Calculated properties

crystal; case; functional; remark; result
a-SiO2 with an OH site density of 4.1 sites/nm²; "reaction [CHO2]* + Mo(CO)6 → [CHO2]Mo(CO)5* + CO at a full inhibitor layer of HCOOH (bound by HCOOH + OH* → CHO2* + H2O; 4.1 per nm²), less one molecule per cell,, 1.45 nm² cell"; rev-vdW-DF2//r2SCAN+rVV10; "not checked against measurements; from a constrained structure, not a true saddle; one patch of a glass that a learned potential made; the slab has a lower form"; "transition-state energy referenced to the reactants at infinite separation 0.84 eV; activation barrier from the adsorbed state 1.43 eV"
bare Ru(0001); "reaction HfCl4 → HfCl3* + Cl* at a full inhibitor layer of acetylacetone (enol) (bound by Hacac → C5H7O2* + ½ H2; 2.5 per nm²), less one molecule per cell,, 1.57 nm² cell"; optB88-vdW//r2SCAN+rVV10; not checked against measurements; "transition-state energy referenced to the reactants at infinite separation -1.35 eV; ΔETS = ETS(with inhibitor) − ETS(without inhibitor), best site on each surface 0.90 eV; reaction energy from the separated reactants to the adsorbed products -2.05 eV"